Calculated properties

[PET-OMat-S (machine-learned potential)] Fe2Co5 in I4/mmm, -1% biaxial strain in the (001) plane: elastic strain energy = 1.153 meV atom⁻¹, avg. in-plane stress (+ = tension) = -1.777 GPa
[SevenNet-0 (machine-learned potential)] CaMg2Bi2 in No. 164, -3% [11-20] uniaxial strain: elastic strain energy = 2.209 meV atom⁻¹, uniaxial stress (+ tensile, − compressive) = -0.781 GPa
[PET-OMAD-S (machine-learned potential)] Ta3Nb3As2P4 in No. 8, under biaxial strain of -1% in the (001) plane: elastic strain energy = 2.618 meV atom⁻¹, avg. in-plane stress (+ = tension) = -2.678 GPa
[MEAM (force field)] TiNiAl4 in No. 38, +1.5% shear deformation between [100] and [001]: elastic strain energy = 0.664 meV atom⁻¹, shearing stress = 0.944 GPa
[DFT-LDA] boron nitride (BN) in No. 42, under biaxial strain of -1.2% in the (010) plane: elastic strain energy = 9.249 meV atom⁻¹, avg. in-plane stress (+ = tension) = -14.91 GPa
[PET-MAD-S 1.6 (machine-learned potential)] Hf2CN in P4/mmm, -0.8% biaxial strain in the (001) plane: elastic strain energy = 2.831 meV atom⁻¹, avg. in-plane stress (+ = tension) = -4.812 GPa
[MACE-MPA-0 (machine-learned potential)] Ba2MnSnO6 in No. 164, -1% [0001] uniaxial strain: elastic strain energy = 0.964 meV atom⁻¹, uniaxial stress (+ tensile, − compressive) = -1.988 GPa
[MACE-MPA-0+D3(BJ) (machine-learned potential)] BaSrTi2O6 in Cm, +2% biaxial strain in the (001) plane: elastic strain energy = 5.025 meV atom⁻¹, avg. in-plane stress (+ = tension) = 3.199 GPa
[PET-MAD-S 1.6 (machine-learned potential)] ordered BaZr0.5Ti0.5O3 in No. 25, under biaxial strain of +2% in the (001) plane: elastic strain energy = 10.77 meV atom⁻¹, avg. in-plane stress (+ = tension) = 5.977 GPa
[HSE03] ScInN2 in R-3m, -4.5% uniaxial strain along [0001], other dimensions held (remark: doubtful: it includes the strain energy of another functional's geometry): elastic strain energy = 36.82 meV atom⁻¹
[PET-MAD-S 1.6 (machine-learned potential)] ordered Si0.5Ge0.5 in No. 166, +2% [11-20] uniaxial strain: elastic strain energy = 3.166 meV atom⁻¹, uniaxial stress (+ tensile, − compressive) = 2.357 GPa
[DFT (PBEsol)] ordered GaP0.4As0.6 in No. 44, -2% [010] uniaxial strain: elastic strain energy = 3.513 meV atom⁻¹, uniaxial stress (+ tensile, − compressive) = -2.553 GPa
[PBE+D3(BJ)] zinc-blende ZnS in F-43m, +1.5% uniaxial strain along [111], other dimensions held: elastic strain energy = 1.912 meV atom⁻¹, uniaxial stress (+ tensile, − compressive) = 1.985 GPa
[WC] GeZrO4 in No. 65, +2% uniaxial deformation along [010], cell otherwise fixed: elastic strain energy = 6.251 meV atom⁻¹, uniaxial stress (+ tensile, − compressive) = 8.724 GPa
[DFT-LDA] wurtzite indium antimonide, under biaxial strain of +2% in the (0001) plane: elastic strain energy = 7.584 meV atom⁻¹, avg. in-plane stress (+ = tension) = 1.731 GPa
[DFT (PBE)] tantalum pentoxide (Ta2O5) in No. 25, under biaxial strain of -1% in the (001) plane: elastic strain energy = 3.065 meV atom⁻¹, avg. in-plane stress (+ = tension) = -3.593 GPa
[DFT-LDA] Ge2Si3C3Sn2 in No. 160, under biaxial strain of -2% in the (0001) plane: elastic strain energy = 9.993 meV atom⁻¹, avg. in-plane stress (+ = tension) = -5.197 GPa
[PET-OMAD-S (machine-learned potential)] ordered InP0.5As0.5 in No. 115, (001) in-plane biaxial strain of +3%, no out-of-plane cell relaxation: elastic strain energy = 18.13 meV atom⁻¹, avg. in-plane stress (+ = tension) = 3.387 GPa
[PET-OMat-S+D3(BJ) (machine-learned potential)] AlBNP in No. 187, (0001) in-plane biaxial strain of +2%, no out-of-plane cell relaxation: elastic strain energy = 20.43 meV atom⁻¹, avg. in-plane stress (+ = tension) = 10.98 GPa
[GFN1-xTB (tight binding)] rock-salt silver chloride in No. 225, +1.5% shear deformation between [001] and [110]: elastic strain energy = 0.033 meV atom⁻¹, shearing stress = 0.043 GPa
[r2SCAN+D4] BiSbSTe2 in No. 160, under biaxial strain of -1% in the (0001) plane: elastic strain energy = 1.619 meV atom⁻¹, avg. in-plane stress (+ = tension) = -0.845 GPa
[PET-OMat-S (machine-learned potential)] Ti4Co7Ge3Si3 in R3m, -3% biaxial strain in the (0001) plane: elastic strain energy = 29.22 meV atom⁻¹, avg. in-plane stress (+ = tension) = -12.93 GPa
[optB86b-vdW] tungsten disulfide (WS2) in No. 194, under biaxial strain of -2.4% in the (0001) plane: elastic strain energy = 20.46 meV atom⁻¹, avg. in-plane stress (+ = tension) = -7.756 GPa
[DFT (PBEsol)] half-Heusler ScAuSn in No. 216, +3% uniaxial deformation along [001], cell otherwise fixed: elastic strain energy = 8.746 meV atom⁻¹, uniaxial stress (+ tensile, − compressive) = 4.095 GPa
[PET-MAD-S 1.6 (machine-learned potential)] HfNbAlC in No. 164, -1.5% [0001] uniaxial strain: elastic strain energy = 3.006 meV atom⁻¹, uniaxial stress (+ tensile, − compressive) = -4.033 GPa
[DFT-LDA] TiSiN2O in No. 9, (001) in-plane biaxial strain of +2.4%, no out-of-plane cell relaxation: elastic strain energy = 13.46 meV atom⁻¹, avg. in-plane stress (+ = tension) = 6.647 GPa
[PET-OMAD-S (machine-learned potential)] Hf5TiN6 in No. 123, +2% uniaxial deformation along [100], cell otherwise fixed: elastic strain energy = 5.985 meV atom⁻¹, uniaxial stress (+ tensile, − compressive) = 8.512 GPa
[MACE-MPA-0 (machine-learned potential)] IrPtO4 in No. 47, under biaxial strain of -1.5% in the (001) plane: elastic strain energy = 8.418 meV atom⁻¹, avg. in-plane stress (+ = tension) = -8.339 GPa
[SevenNet-l3i5 (machine-learned potential)] CsW3O9 in P6/mmm, -0.5% uniaxial strain along [0001]: elastic strain energy = 0.552 meV atom⁻¹, uniaxial stress (+ tensile, − compressive) = -2.410 GPa
[DFT (PBE)] HfZrSiGeO8 in I-4m2, +1.5% uniaxial strain along [110]: elastic strain energy = 1.089 meV atom⁻¹, uniaxial stress (+ tensile, − compressive) = 2.167 GPa
[DFT (PBEsol)] LiBGeO4 in I-4, +2.4% biaxial strain in the (001) plane: elastic strain energy = 4.635 meV atom⁻¹, avg. in-plane stress (+ = tension) = 3.090 GPa
[PET-OMAD-S+D3(BJ) (machine-learned potential)] BiSb5Te6 in No. 156, +1% uniaxial deformation along [11-20], cell otherwise fixed: elastic strain energy = 0.680 meV atom⁻¹, uniaxial stress (+ tensile, − compressive) = 0.719 GPa